According to PBE, HfZrSiGeO8 (space group Cm) has a density of 5.712 g/cm³, a mean distance to the nearest neighbour of 1.879 Å, a lattice constant a of 10.69 Å, a lattice constant b of 3.831 Å, a lattice constant c of 7.566 Å and a β of the conventional cell of 110.8 °. According to PBEsol, magnesium bismuth titanium sulfide (MgBi2TiS6) (space group R3) has a hole mass (harmonic mean over directions) of 0.658 m_e. According to PET-MAD-S 1.6 (machine-learned potential), LuAgSSe (space group I41md) has a bulk modulus of 76 GPa. At the PET-OMAD-S (machine-learned potential) level, Cd6Se5Te (space group R3) (+2% strain applied along the [0001] axis) shows a volume of 29.3 Å³ per atom. According to HSE06@PBE, α-Ga4GeO8 (under 6 GPa) has a calculated smallest direct gap of 4.101 eV. According to rev-vdW-DF2, vanadium tungsten molybdenum telluride (V2WMoTe8) (space group P3m1) (+0.5% equibiaxial strain in (0001)) has a lattice constant a of 3.576 Å, a lattice constant c of 27.51 Å, a density of 7.643 g/cm³, a mean distance to the nearest neighbour of 2.721 Å, a shortest distance from W to its first shell of neighbours of 2.743 Å and a longest distance from W to its first shell of neighbours of 2.744 Å. According to PBEsol, scandium indium gallium nitride (Sc2InGaN4) (space group P21/m) (-0.8% equibiaxial strain in (001)) has a lattice constant a of 5.406 Å, a lattice constant b of 3.128 Å, a lattice constant c of 10.50 Å, a density of 6.257 g/cm³, a mean distance to the nearest neighbour of 2.185 Å and a shortest distance from In to its first shell of neighbours of 2.266 Å. At the PBE+U level, BaCo2B2O6 (space group I4/mcm) shows a largest spin moment on one atom of 2.710 μB.